DFT results

We ran PBE on a sheet of Hf2Zr2S4Te3Se and found that its mean distance to the nearest neighbour is 2.650 Å, its height between the outermost atoms is 3.829 Å, its lattice constant a is 7.566 Å, its lattice constant b is 13.11 Å, its mean distance from Se to its 3 nearest neighbours is 2.679 Å and its mean distance from Te to its 3 nearest neighbours is 2.910 Å.
When a (112̄0)-oriented film of WN (≈7 Å thick, W → Cr substitution at the outermost W sites) is calculated with PBE, the mean distance to the nearest neighbour is 2.098 Å, the height between the outermost atoms is 5.433 Å and the distance from a replaced site to the nearest atom of the rest of the film is 2.022 Å.
When a (111)-oriented L12 Ni₃Mn surface (Pm3̄m) (6.1 Å thick) is calculated with PBEsol, the mean distance to the nearest neighbour is 2.452 Å, the distance between the film's outermost nuclei is 4.156 Å and the shortest distance between two atoms is 2.446 Å.
When a (010)-oriented Ni₂PdCo surface (C2/m) (6.5 Å thick) is calculated with PBE, the mean distance to the nearest neighbour is 2.433 Å, the distance between the film's outermost nuclei is 5.310 Å and the shortest distance between two atoms is 2.399 Å.
When a (101)-oriented Pb₂Rh surface (I4/mcm) (11.0 Å thick) is calculated with r2SCAN, the mean distance to the nearest neighbour is 2.793 Å, the distance between the film's outermost nuclei is 9.489 Å and the shortest distance between two atoms is 2.677 Å.
We ran PBEsol on a (112̄0)-oriented GaInPSb surface (R3m) (8.4 Å thick) and found that its mean distance to the nearest neighbour is 2.499 Å, its distance between the film's outermost nuclei is 7.655 Å and its shortest distance between two atoms is 2.367 Å.
When a (001)-oriented B20 CoGe surface (P2₁3) (13.9 Å thick) is calculated with PBE, the mean distance to the nearest neighbour is 2.375 Å, the distance between the film's outermost nuclei is 12.54 Å and the shortest distance between two atoms is 2.328 Å.
When the (11-20) surface of Co2Pd (P-3m1) (6.4 Å film) is calculated with LDA, the mean distance to the nearest neighbour is 2.362 Å, the distance between the film's outermost nuclei is 5.359 Å and the shortest distance between two atoms is 2.273 Å.
When a (100)-oriented Hf₃Ge₂ surface (P4/mbm) (14.2 Å thick) is calculated with PBEsol, the mean distance to the nearest neighbour is 2.681 Å, the distance between the film's outermost nuclei is 12.74 Å and the shortest distance between two atoms is 2.594 Å.
When a (001)-oriented CrB-type NiZr surface (8.0 Å thick) is calculated with PBEsol, the mean distance to the nearest neighbour is 2.540 Å, the distance between the film's outermost nuclei is 5.861 Å and the shortest distance between two atoms is 2.524 Å.
We ran PBEsol on a (100)-oriented Bi₂Pt surface (I4/mmm) (5.1 Å thick) and found that its mean distance to the nearest neighbour is 2.858 Å, its distance between the film's outermost nuclei is 3.010 Å and its shortest distance between two atoms is 2.806 Å.
We ran PBE on a (001)-oriented film of NiSi (≈8 Å thick, Si → Ge substitution at the outermost Si sites) and found that its mean distance to the nearest neighbour is 2.297 Å, its height between the outermost atoms is 7.643 Å and its distance from a replaced site to the nearest atom of the rest of the film is 2.389 Å.